Compound  Space group  Theory  N(E) within ~0.2 eV of EF [states/eV per atom]  Mean Fermi velocity ⟨vF⟩ [10⁵ m/s]
V3W  No. 225  HISS  1.064  5.521